Simulation summary

Formula; Space group; System; Functional; Remark; Result
3C-SiC; F-43m; titanium-on-carbon substitution, q = +2, Ti relaxed off-site to a vacancy–interstitial-like geometry, no electron–phonon scattering, defect density 1e20 cm⁻³; PBEsol (partly with r2SCAN force constants) + T-matrix and Boltzmann transport; "the same calculation in r2SCAN missed its lab check on dopants that give free carriers; the defect's scattering is probably a little low; may not be converged in the phonon mesh; from a small supercell, whose images affect the defect strongly"; "relative lowering of the 300 K lattice thermal conductivity 65 %; defect contribution to the thermal resistivity at 300 K 3.8 m K/kW"
corundum-type Ga2O3; -; boron-on-gallium substitution, neutral, B relaxed off-center, defect concentration 1 × 10²⁰ cm⁻³, directionally averaged; r2SCAN + T-matrix and Boltzmann transport; "this method missed its lab check; the change in the bonds probably reaches beyond the atoms calculated"; "relative lowering of the 300 K lattice thermal conductivity 15 %; defect contribution to the thermal resistivity at 300 K 11 m K/kW"
ZnInGaO4; R3m; tin-on-indium substitution, ordered approximant, 1e20 defects/cc, each with charge +1, excl. free-carrier scattering, directional avg.; r2SCAN + T-matrix and Boltzmann transport; "this method missed its lab check on dopants that give free carriers; the defect's scattering is probably a little low; the real, disordered material conducts heat much less well; probably a little high, from the phonon mesh"; "relative lowering of the 300 K lattice thermal conductivity 2.6 %; defect contribution to the thermal resistivity at 300 K 1.1 m K/kW"
zinc-blende AlSb; -; germanium-on-antimony substitution, charge -1, defect conc. 1E20 cm-3, w/o free-carrier scattering; r2SCAN + T-matrix and Boltzmann transport; "this method missed its lab check on dopants that give free carriers; the defect's scattering is probably a little low"; "relative lowering of the 300 K lattice thermal conductivity 34 %; defect contribution to the thermal resistivity at 300 K 8.1 m K/kW"
β-Si3N4; -; zirconium-on-silicon substitution, neutral defects, 1 × 10²⁰ cm⁻³, directionally averaged; PBEsol (partly with r2SCAN force constants) + T-matrix and Boltzmann transport; "the same calculation in r2SCAN missed its lab check; may not be converged in the phonon mesh; this method makes the pure crystal's conductivity far too high; a defect's relative effect may be much too large"; relative lowering of the 300 K lattice thermal conductivity 65 %
α-Al2O3; -; vanadium-on-aluminum substitution, defect conc. 1E20/cm3, q = -1, 3 unpaired e⁻, directional avg., excl. free-carrier scattering; HSE06 (partly with r2SCAN force constants) + T-matrix and Boltzmann transport; "the same calculation in r2SCAN missed its lab check on dopants that give free carriers; the defect's scattering is probably a little low; leaves out scattering by the defect's spin or reorientation"; "relative lowering of the 300 K lattice thermal conductivity 11 %; defect contribution to the thermal resistivity at 300 K 3.3 m K/kW"
cubic diamond (C); -; substitutional nitrogen, charge +1, defect conc. 1E20 cm-3, w/o free-carrier scattering; PBEsol (partly with r2SCAN force constants) + T-matrix and Boltzmann transport; the same calculation in r2SCAN missed its lab check on dopants that give free carriers; "relative lowering of the 300 K lattice thermal conductivity 19 %; defect contribution to the thermal resistivity at 300 K 0.099 m K/kW"
wurtzite GaN; P63mc; Hf on Ga's site, charge +1, no free-carrier scattering, 1e20 defects/cm³, averaged over directions; r2SCAN + T-matrix and Boltzmann transport; "this method missed its lab check on dopants that give free carriers; the defect's scattering is probably a little low"; "relative lowering of the 300 K lattice thermal conductivity 56 %; defect contribution to the thermal resistivity at 300 K 5.3 m K/kW"
cubic InP; F-43m; titanium-on-indium substitution, charge +1, defect conc. 1E20 cm-3, w/o free-carrier scattering; HSE06 (partly with r2SCAN force constants) + T-matrix and Boltzmann transport; "the same calculation in r2SCAN missed its lab check on dopants that give free carriers; the defect's scattering is probably a little low"; "relative lowering of the 300 K lattice thermal conductivity 58 %; defect contribution to the thermal resistivity at 300 K 19 m K/kW"
zinc-blende GaP; F-43m; vacancy on P's site, charge +3, defect conc. 1E20 cm-3, w/o free-carrier scattering; PBEsol (partly with r2SCAN force constants) + T-matrix and Boltzmann transport; "the same calculation in r2SCAN missed its lab check on dopants that give free carriers; the defect's scattering is probably a little low; a lower structure may have been missed; this charge state may not be the stable one"; "relative lowering of the 300 K lattice thermal conductivity 74 %; defect contribution to the thermal resistivity at 300 K 30 m K/kW"
zinc-blende AlAs; F-43m; Zr on Al's site, charge +1, no free-carrier scattering, 1e20 defects/cm³; r2SCAN + T-matrix and Boltzmann transport; "this method missed its lab check on dopants that give free carriers; the defect's scattering is probably a little low"; "relative lowering of the 300 K lattice thermal conductivity 67 %; defect contribution to the thermal resistivity at 300 K 20 m K/kW"
c-In2O3; -; phosphorus-on-oxygen substitution, defect charge +1, P in a relaxed off-site position, scattering by free carriers excluded, 1e20 defects per cm³; HSE06 (partly with r2SCAN force constants) + T-matrix and Boltzmann transport; "the same calculation in r2SCAN missed its lab check on dopants that give free carriers; the defect's scattering is probably a little low"; "relative lowering of the 300 K lattice thermal conductivity 20 %; defect contribution to the thermal resistivity at 300 K 20 m K/kW"
2H-AlN; -; silicon-on-nitrogen substitution, direction-averaged, q = -1, n_def = 1e20 cm⁻³, carrier-phonon scattering not included; HSE06 (partly with r2SCAN force constants) + T-matrix and Boltzmann transport; "the same calculation in r2SCAN missed its lab check on dopants that give free carriers; the defect's scattering is probably a little low; the change in the bonds probably reaches beyond the atoms calculated"; "relative lowering of the 300 K lattice thermal conductivity 58 %; defect contribution to the thermal resistivity at 300 K 4.1 m K/kW"
c-Si; -; substitutional zinc, charge -2, defect conc. 1E20 cm-3, w/o free-carrier scattering; PBEsol (partly with r2SCAN force constants) + T-matrix and Boltzmann transport; the same calculation in r2SCAN missed its lab check on dopants that give free carriers; "relative lowering of the 300 K lattice thermal conductivity 43 %; defect contribution to the thermal resistivity at 300 K 5.7 m K/kW"
B1 MgO; -; antimony-on-magnesium substitution, charge +3, defect conc. 1E20 cm-3, w/o free-carrier scattering; HSE06 (partly with r2SCAN force constants) + T-matrix and Boltzmann transport; "the same calculation in r2SCAN missed its lab check on dopants that give free carriers; the defect's scattering is probably a little low"; "relative lowering of the 300 K lattice thermal conductivity 33 %; defect contribution to the thermal resistivity at 300 K 8.9 m K/kW"
wurtzite BeO; P63mc; Ge on Be's site, neutral, 1e20 defects/cm³, averaged over directions; HSE06 (partly with r2SCAN force constants) + T-matrix and Boltzmann transport; the same calculation in r2SCAN missed its lab check; "relative lowering of the 300 K lattice thermal conductivity 67 %; defect contribution to the thermal resistivity at 300 K 5.4 m K/kW"
wurtzite ZnO; P63mc; vanadium-on-zinc substitution, direction-averaged, q = +3, n_def = 1e20 cm⁻³, carrier-phonon scattering not included; PBEsol (partly with r2SCAN force constants) + T-matrix and Boltzmann transport; "the same calculation in r2SCAN missed its lab check on dopants that give free carriers; the defect's scattering is probably a little low"; "relative lowering of the 300 K lattice thermal conductivity 45 %; defect contribution to the thermal resistivity at 300 K 18 m K/kW"
zinc-blende BP; F-43m; O on P's site, charge +1, no free-carrier scattering, 1e20 defects/cm³; r2SCAN + T-matrix and Boltzmann transport; this method missed its lab check on dopants that give free carriers; "relative lowering of the 300 K lattice thermal conductivity 55 %; defect contribution to the thermal resistivity at 300 K 2.6 m K/kW"
w-InN; -; oxygen-on-nitrogen substitution, direction-averaged, q = +1, n_def = 1e20 cm⁻³, carrier-phonon scattering not included; PBEsol (partly with r2SCAN force constants) + T-matrix and Boltzmann transport; "the same calculation in r2SCAN missed its lab check on dopants that give free carriers; the defect's scattering is probably a little low; the host's gap nearly or wholly closes in this functional"; "relative lowering of the 300 K lattice thermal conductivity 17 %; defect contribution to the thermal resistivity at 300 K 1.8 m K/kW"
c-BAs; -; fluorine-on-arsenic substitution, defect charge +1, spin moment 1 μB, off-site F configuration, n_def = 1×10²⁰ cm⁻³, scattering by free carriers excluded; HSE06 (partly with r2SCAN force constants) + T-matrix and Boltzmann transport; "the same calculation in r2SCAN missed its lab check on dopants that give free carriers; leaves out scattering by the defect's spin or reorientation; from a small supercell, whose images affect the defect strongly"; "relative lowering of the 300 K lattice thermal conductivity 94 %; defect contribution to the thermal resistivity at 300 K 10 m K/kW"
baddeleyite-type HfO2; -; vacancy on O's site, neutral defects on four-coordinate oxygen sites, 1 × 10^20 per cm³, orientationally averaged; HSE06 (partly with r2SCAN force constants) + T-matrix and Boltzmann transport; "the same calculation in r2SCAN missed its lab check; the host's anharmonic force constants fit less well than usual; a lower structure may have been missed; this charge state may not be the stable one"; "relative lowering of the 300 K lattice thermal conductivity 5.6 %; defect contribution to the thermal resistivity at 300 K 4.5 m K/kW"
zinc-blende InAs; F-43m; Li on In's site, charge -2, no free-carrier scattering, 1e20 defects/cm³; r2SCAN + T-matrix and Boltzmann transport; "this method missed its lab check on dopants that give free carriers; the defect's scattering is probably a little low; the change in the bonds probably reaches beyond the atoms calculated; the host's gap nearly or wholly closes in this functional"; "relative lowering of the 300 K lattice thermal conductivity 48 %; defect contribution to the thermal resistivity at 300 K 38 m K/kW"
zinc-blende AlP; F-43m; B on P's site, charge -2, no free-carrier scattering, 1e20 defects/cm³; HSE06 (partly with r2SCAN force constants) + T-matrix and Boltzmann transport; "the same calculation in r2SCAN missed its lab check on dopants that give free carriers; the defect's scattering is probably a little low"; "relative lowering of the 300 K lattice thermal conductivity 23 %; defect contribution to the thermal resistivity at 300 K 2.8 m K/kW"
zinc-blende GaAs; -; interstitial tungsten atom, defect conc. 1E20/cm³, charge 0; HSE06 (partly with r2SCAN force constants) + T-matrix and Boltzmann transport; "the same calculation in r2SCAN missed its lab check; from a small supercell, whose images affect the defect strongly"; "relative lowering of the 300 K lattice thermal conductivity 59 %; defect contribution to the thermal resistivity at 300 K 31 m K/kW"